DFT results

Formula; Case; Functional; Remark; Result
In on Si's site near the interface of amorphous SiO2 on amorphous InGaZnO4; 2.1 Å into the amorphous SiO2 from interface 1, at a site bonded to 4 O; HSE; "one site in one model; a metastable level; includes a wider rearrangement of the stack; this method missed its lab check"; "0/-1 CTL referenced to the VBM of amorphous InGaZnO₄ 1.31 eV; depth of the (0/-1) defect level below the conduction band edge of amorphous InGaZnO₄ 1.32 eV; 0/-1 CTL referenced to the VBM of amorphous SiO₂ 1.83 eV; depth of the (0/-1) defect level below the conduction band edge of amorphous SiO₂ 5.64 eV"
near-interface Ti_Al plus H in an a-Al₂O₃/a-InGaZnO₄ stack; in the amorphous Al₂O₃, 1.3 Å away from interface 1; TASK; "one site in one model; one charge is only metastable; the passivant doesn't stay bonded at the defect; its depth differs with its charge; the same calculation in HSE06 missed its lab check"; +1/0 CTL referenced to the VBM of amorphous InGaZnO₄ 2.94 eV